Simulation summary

r2SCAN molecular dynamics predicts that the recoil ejection of SiH from the surface of Si0.5Ge0.5(100)-(2×1), with one H on each dimer atom, then modified (added O: 6.5 per nm²) (kick along the outward normal to the group SiH as a whole, which has 3 Si-O bonds to the surface and whose Si lies 1.21 Å below the highest atom, 1.22 nm² cell at 0 K, one trajectory after a recoil of 19.42 eV) has an angle of its flight from the normal (as the SiHO comes clear) of 42 degrees, a kinetic energy of its lateral motion (as the SiHO comes clear) of 0.75 eV, a kinetic energy of its rotation and vibration (as the SiHO comes clear) of 2.20 eV, a kinetic energy of the slab (as the SiHO comes clear) of 4.13 eV and a largest displacement in the slab (as the SiHO comes clear) of 2.84 Å.

r2SCAN-D4/SMD//B3LYP-D4 predicts that the reaction in which HF2⁻ cleaves the Zr–N bond of ZrF3-NHZr(OH)3, a model fragment of an oxidised zirconium nitride surface, in an aqueous medium (3 additional explicit waters, etchant concentration 1 mol/L, via initial coordination of the entering group to the metal) (remark: this method missed its lab check; includes the metal's uptake of water; the metal may hold too few waters; forms with a further bridge, which can be much lower, were left out) has a Gibbs energy of the second transition state relative to the separated reactants (Zr-F forms, 25 °C) of -181.2 kJ/mol and a Gibbs energy of the third transition state relative to the separated reactants (Zr-N breaks, 25 °C) of -178.5 kJ/mol.

r²SCAN gives aluminum arsenide (AlAs) (space group No. 216) (relaxed shear on the (111) plane in the [11-2] direction at a fixed hydrostatic pressure of −2 GPa, stress and strain measured from equilibrium at that pressure) a strain normal to the plane (at 1.4% shear strain) of 0.0 %, a strain normal to the plane (at 3.5% shear strain) of 0.0 %, a strain normal to the plane (at 7% shear strain) of 0.0 %, a strain normal to the plane (at 10.5% shear strain) of 0.0 %, a strain normal to the plane (at 14% shear strain) of 0.0 % and a strain normal to the plane (at 17.5% shear strain) of -0.1 %.

r2SCAN-D4/SMD//B3LYP-D4 with no outer waters gives ligand exchange in water ([Hg(NO3)(H2O)5]⁺ + NO3⁻ ⇄ [Hg(NO3)2(H2O)4] + H2O) (ligand, in any protonation state: nitrate) (remark: the same calculation in ωB97M-V/SMD missed its lab check; the method's mean absolute error on like measurements is 10.1 log units) a log10 of the binding constant at 25 °C of 1.8.

r²SCAN gives vanadium substituting for Si in tungsten disilicide (WSi2) (space group No. 139) (remark: not checked against measurements; may not be converged with the cell's size) a solution energy (against bulk V and bulk Si) of 1.82 eV.

r²SCAN predicts that Al on La's site next to Zr on La's site in hexagonal La2O3 (space group P-3m1) (charge -1, C1 symmetry, local vibrational mode: the 3rd highest of 4 found about its light atoms, mostly of atoms other than the defect's Al) has a share of the mode's kinetic energy (on an O 1.78 Å from the defect's Al) of 0.34, a share of the mode's kinetic energy (on an O 1.79 Å from the defect's Al) of 0.30, a share of the mode's kinetic energy (on an O 1.82 Å from the defect's Al) of 0.15, a share of the mode's kinetic energy (on an O 1.77 Å from the defect's Al) of 0.11 and a share of the mode's kinetic energy (on the defect's Al) of 0.07.

harmonic transition-state theory on r2SCAN+rVV10//rev-vdW-DF2 predicts that Al(CH3)2(a) + NiCl2(a) → Al(CH3)2Cl(a) + NiCl(a) on a Ni(111) surface (remark: the same calculation in rev-vdW-DF2 missed its lab check on barriers; only an estimate, as no saddle converged) has a log10 of the forward rate constant in s⁻¹ (200 °C, per site at unit coverages) of 9.2, a log10 of the forward rate constant in s⁻¹ (300 °C, per site at unit coverages) of 9.8 and a log10 of the forward rate constant in s⁻¹ (400 °C, per site at unit coverages) of 10.1.

r2SCAN with semicore states gives an O atom (bonded to 3 Ga at 1.83 to 2.00 Å) in indium gallium oxide (amorphous, 1 In per 2 Ga) (non-defective cell, melt-quench realization 3) (remark: such values missed their lab check; a learned potential made the glass) a quadrupole coupling C_Q of ¹⁷O of 5.61 MHz.

r2SCAN ΔSCF gives an O atom (neighbours In at 2.13 Å (which has 6 O), In at 2.13 Å (6 O), In at 2.14 Å (5 O), In at 2.45 Å (6 O)) in indium gallium oxide (amorphous, 2 In per 1 Ga) (non-defective cell, melt-quench realization 7) (remark: not checked against measurements; a learned potential made the glass) a core-level O 1s binding-energy shift (relative to its element's mean in the defect-free film) of -0.07 eV.

GGA-PBEsol predicts that Ruddlesden-Popper-type Sr4Ti3O10 with 2 K and 2 Ta substituting for Sr and Ti, respectively, per 2 formula units (lowest-energy arrangement among those sampled, no residual stress, space group C2, a ≤ b on the ideal Ruddlesden-Popper lattice) (remark: not checked against measurements; the Ruddlesden-Popper cell can't hold tilts that may lower it) has a lattice constant a of 3.903 Å, a lattice constant b of 3.903 Å, a lattice constant c of 28.725 Å, a volume per formula unit of 218.77 Å³ and a mean bond angle at the anions that join octahedra of 169.2 degrees.

PBEsol on HSE06 geometries gives Hf on Ge's site next to Si on Ge's site in alpha-quartz GeO2 (space group P3121) (charge +1, spin 1/2, about C1 symmetry, nucleus: Ge with 4 O at 1.73 to 1.74 Å, 4.4 Å from the atom with the most spin) (remark: HSE06, which gave the structure, may spread the hole too far; the isotropic part lacks core polarization) an isotropic ⁷³Ge hyperfine coupling a of 2.20 MHz and an axial ⁷³Ge hyperfine coupling b (A∥ = a + 2b) of -0.03 MHz.

r²SCAN gives the S_O–V_Si complex in α-quartz silica (lowest-energy configuration for each charge state) (remark: depends on the cell's size; not checked against measurements) a lowest principal value of the elastic dipole (positive if it expands the crystal) (charge -2, Fermi level at the valence band top) of -10.9 eV, a middle principal value of the elastic dipole (positive if it expands the crystal) (charge -2, Fermi level at the valence band top) of 3.8 eV and a highest principal value of the elastic dipole (positive if it expands the crystal) (charge -2, Fermi level at the valence band top) of 7.5 eV.

r²SCAN predicts that an In atom (with a share of the trapped electrons; neighbours O at 2.15, 2.15, 2.22, 2.23 and 2.50 Å; nearest metal In at 2.98 Å; 2.0 Å from the defect) at an O vacancy with one H 4.1 Å away (charge -1; as H on metal; the missing O was bonded to 2 Ga and 1 Zn; the metals nearest to the vacant site are In at 2.0 Å, In at 2.1 Å, In at 2.4 Å, Ga at 2.8 Å and Ga at 3.5 Å) in InGaZnO4 in the amorphous state (remark: a learned potential made the glass; it may ionize in a larger cell; metals trap two of the electrons, and in HSE06 such forms are almost never as stable as charge +1) has a gain of s electrons in the atom's sphere (relative to the same atom without the defect) of 0.05.

r2SCAN+rVV10 gives Pca2₁ ZrO2 with 12.5% Ho on cation sites, compensated by vacancies on 3.12% of O sites (zero stress, one Zr28Ho4O62 SQS supercell, coherent switching path through the t-phase) (remark: not checked against measurements; a more distorted form of the stress-free polar phase is lower; the reversed state isn't stable) a barrier to reach the tetragonal phase of 5.7 meV per formula unit.

PBEsol on r2SCAN geometries predicts that Ti-site V in amorphous Ru50Ti50 (unweighted average over sites) (remark: not checked against measurements; a learned potential made the glass; only 1 site gave a value) has a substitution energy (against bulk V and bulk Ti) of 0.50 eV.

HSE06 on r2SCAN geometries predicts that an O atom (bonded to 2 Ga and 2 Zn; 3.32 Å from the defect) at an O vacancy holding one H (charge -1; as H on metal; the missing O was bonded to 2 Ga and 1 Zn; nearest metals Zn at 1.8 Å, Ga at 1.9 Å, Ga at 2.1 Å, Zn at 2.7 Å and Ga at 3.4 Å) in gallium zinc oxide (amorphous, 1 Ga per 2 Zn) (remark: such values missed their lab check; a learned potential made the glass; metals trap two of the electrons, and in HSE06 such forms are almost never as stable as charge +1) has a quadrupole coupling C_Q of ¹⁷O of -1.66 MHz.

HISS gives P_Si in zirconium silicate (ZrSiO4) (space group No. 141) (M_tot = 1 μ_B at q = -2, M_tot = 0 μ_B at q = -3, metastable state at q = -3) (remark: one charge is never the lowest (negative U); a lower electronic state was found; such values missed their lab check) a relaxation energy (charge -2, from the geometry of charge -3) of 1.40 eV, a Huang Rhys factor (charge -2, from the geometry of charge -3) of 30, an effective phonon energy (charge -2, along the -2/-3 configuration coordinate) of 42 meV, a relaxation energy (charge -3, from the geometry of charge -2) of 1.35 eV, a Huang Rhys factor (charge -3, from the geometry of charge -2) of 31 and an effective phonon energy (charge -3, along the -2/-3 configuration coordinate) of 37 meV.

HSE06 on r2SCAN geometries predicts that an O atom (bonded to 2 In, 1 Ga and 1 Zn; 3.97 Å from the defect) at an O vacancy holding two H (charge +2; as one H on metal and a hydroxyl; the missing O was bonded to 2 In, 1 Ga and 1 Zn; nearest metals In at 2.2 Å, Zn at 2.2 Å, In at 2.3 Å, Ga at 2.3 Å and In at 3.4 Å) in amorphous In-Ga-Zn oxide (In:Ga:Zn = 5:1:3) (remark: such values missed their lab check; a learned potential made the glass) has a quadrupole coupling C_Q of ¹⁷O of 3.50 MHz.

r2SCAN+rVV10 predicts that antipolar orthorhombic (Pbca) ZrO2 with K on 6.25% of the cation sites and compensating vacancies on 4.69% of the O sites (stress-free, one quasi-random Zr30K2O61 cell) has a mean Bader charge of K of 0.82 e, a mean Bader charge of Zr of 2.67 e and a mean Bader charge of O of -1.34 e.

LAK with a full core hole on r2SCAN geometries predicts that an O atom (neighbours Zn at 2.04 Å (which has 4 O), In at 2.07 Å (5 O), In at 2.16 Å (6 O), In at 2.52 Å (6 O); 2.38 Å from the defect) at an O vacancy (charge +2; the missing O was bonded to 4 In; nearest metals In at 2.4 Å, In at 2.4 Å, In at 2.5 Å, In at 2.6 Å and Zn at 3.7 Å) in amorphous In-Zn oxide (In:Zn = 5:1) (1 eV broadening, energy scale calibrated to ZnO's measured peak) (remark: such values missed their lab check; a learned potential made the glass) has an onset of the O K-edge absorption (where the cross-section reaches 0.25 Mb) of 530.93 eV, a centroid of the O K-edge absorption (over 528 to 548 eV) of 538.38 eV, a peak energy of the O K-edge absorption (1st of 4 peaks) of 532.9 eV, a peak energy of the O K-edge absorption (2nd of 4 peaks) of 535.5 eV, a peak energy of the O K-edge absorption (3rd of 4 peaks) of 539.9 eV and a peak energy of the O K-edge absorption (4th of 4 peaks) of 544.8 eV.

rev-vdW-DF2 on r2SCAN+rVV10 geometries predicts that the reaction Si-O + CH3OH → Si-OCH3 + H-O of one molecule with one Si-O bond in amorphous organosilica (SiCOH) with a quarter of its siloxane linkages replaced by Si-CH2-Si (represented by Si32C16O48H32) (for cleavage of one 1.63 Å bond selected for a low transition-state energy, where the attacked Si has 4 O neighbors and the departing O has 2 Si neighbors, with an Si–O–Si angle of 134°) (remark: not checked against measurements; the glass is a bond-switching model) has an energy of the molecule beside the bond before it reacts (relative to the free gas and the empty glass) of -0.45 eV.

HSE06 on r2SCAN geometries gives an H atom (neighbours Zn at 1.65 Å (which has 4 O), In at 1.85 Å (4 O); nearest O at 2.57 and 2.69 Å) at an O vacancy with one H 2.4 Å away (charge 0; as H on metal; the missing O was bonded to 2 In and 1 Zn; the metals nearest to the vacant site are In at 1.8 Å, Zn at 1.8 Å, In at 2.4 Å, In at 3.1 Å and Zn at 3.7 Å) in indium zinc oxide (amorphous, 1 In per 2 Zn) (remark: not checked against measurements; a learned potential made the glass; this form is never the stable one in HSE06) an isotropic ¹H hyperfine coupling of 16.8 MHz, a principal ¹H hyperfine value (smallest in size) of 14.8 MHz, a principal ¹H hyperfine value (middle in size) of 14.9 MHz and a principal ¹H hyperfine value (largest in size) of 20.6 MHz.

HSE06 gives Re_Zn in magnesium zinc selenide MgZn7Se8 (space group No. 216) (atomically ordered alloy, substitution at the 4b Wyckoff site, 4 neighbouring Se atoms, average site–Se distance 2.47 Å) (remark: spin-orbit coupling matters here, and is left out; less sure for a partly filled d or f shell; the host's gap may be too narrow) a transition level above valence band (+2/+1) of 0.54 eV, a transition level below conduction band (+2/+1) of 1.95 eV, a transition level above valence band (+1/0) of 1.48 eV and a transition level below conduction band (+1/0) of 1.02 eV.

binary-encounter-Bethe (BEB) theory on G0W0 levels//ωB97X-D3(BJ) gives gaseous Hf(CH2tBu)Cl3 (name: trichloro(neopentyl)hafnium) (remark: not checked against measurements) a total electron-impact ionization cross section at 70 eV of 28.8 Å², a total electron-impact ionization cross section at 100 eV of 27.7 Å², a total electron-impact ionization cross section at 200 eV of 21.6 Å², a total electron-impact ionization cross section at 500 eV of 12.4 Å² and a total electron-impact ionization cross section at 1000 eV of 7.49 Å².

r2SCAN with HSE06 band edges gives Ag_i in HZO (HfZrO4) (space group No. 65) (remark: a lower state may be missing; the carriers may be the host's own; such peaks were too low in GaN) an emission peak if radiative (electron capture at charge +2) of 2.61 eV.

r²SCAN gives C vacancy at the Si-type core of the Frank partial of vacancy character in silicon carbide (SiC) (space group No. 186) (4H polytype, b = 1/4[0001], line direction ⟨11-20⟩, fault plane (0001), lowest-energy core found, one defect every 12.3 Å along the line) a distance of its best site from the core's centre (charge 0) of 0.8 Å and an excess Voronoi volume of its best site in the clean core (charge 0) of 8.6 %.

optB88-vdW//rev-vdW-DF2 predicts that the reaction Ni(EtCp)* → Ni* + (EtCp)* on Al-terminated Ni2Al3(10-11) (remark: this method puts whole depositions too far uphill) has a reaction energy (each species adsorbed separately) of 0.60 eV.

LAK on r2SCAN geometries gives an O atom (bonded to 2 In and 2 Zn; 3.68 Å from the defect) at an O vacancy holding two H (charge +2; as one H on metal and a hydroxyl; the missing O was bonded to 1 Ga and 2 Zn; nearest metals Ga at 1.9 Å, Zn at 2.0 Å, Zn at 2.5 Å, Ga at 3.3 Å and Zn at 3.4 Å) in amorphous 1:1:2 indium-gallium-zinc oxide (remark: such values missed their lab check; a learned potential made the glass) a quadrupole coupling C_Q of ¹⁷O of 3.12 MHz.

r²SCAN gives vacancy-assisted Os migration in tantalum hemicarbide (Ta2C) (space group No. 164) (substituting for Ta, as a complex with a vacant Ta site) (remark: not checked against measurements) a solute-vacancy binding energy (positive if they attract) of 0.48 eV.

HSE06 gives Ti_Zr in m-zirconia (μ_tot(q = +1) = 1 μB, μ_tot(q = 0) = 0 μB) (remark: the same atoms are lower as another defect; the host also self-traps holes; from an extrapolated curve; such barriers missed their lab check, and real ones can be far lower) a classical capture barrier from the configuration-coordinate curves (hole capture at charge 0) of 0.12 eV and a Marcus capture barrier (hole capture at charge 0) of 0.13 eV.

ωB97M-V/SMD//B3LYP-D4 with no outer waters gives the aqueous conversion of [Sn(C2H6O7P2)(OH)(H2O)]⁻ (distorted seesaw, singlet, ligand bound by 2 phosphoryl O, protonated at alcohol O and phosphoryl O ×2) to [Sn(C2H5O7P2)(H2O)2]⁻ (seesaw, singlet, ligand bound by 2 phosphoryl O, protonated at alcohol O and phosphoryl O) (balanced by liquid water; ligand, in any protonation state: 1-hydroxyethane-1,1-diphosphonate) (remark: not checked against measurements) a standard Gibbs energy change at 25 °C of 4.6 kJ/mol.

RPBE//r2SCAN+rVV10 gives the removal of one surface atom as WO2F2(g) on W(110) + 0.5 ML O (2×1, 3-fold hollow) + 3.5 F(ads) per nm² (simulation cell with a 1.13 nm² cross-section parallel to the surface) (remark: not checked against measurements; an upper bound) a removal energy (at the easiest site found, with any ligands taken from the surface) of 4.83 eV.